Computed values

Within r2SCAN+rVV10 with HSE06 band edges, Cd vacancy in Mg3CdTe4 (P-43m) is found to have a (-/2-) charge transition level above the VBM of 1.43 eV and a (-/2-) charge transition level below the CBM of 1.33 eV.

Within r2SCAN+rVV10 with HSE06 band edges, a C_{As} center in MgCdGe2As4 (I-4, tetragonal) is found to have a (0/-) charge transition level above the VBM of 0.02 eV and a (0/-) charge transition level below the CBM of 1.09 eV.

An Ag_{i} center in AgMoO2(PO4) (P2_1/c, monoclinic) was studied in HSE06 (remark: further charges may be stable), where its (+/0) charge transition level above the VBM equals 2.71 eV and its (+/0) charge transition level below the CBM equals 0.65 eV.

O vacancy in diopside (CaMgSi2O6) (C2/c) (site 8f at 0.14 0.25 0.68) was studied in HSE06 (remark: further charges may be stable), where its (2+/0) charge transition level above the VBM equals 3.67 eV and its (2+/0) charge transition level below the CBM equals 3.34 eV.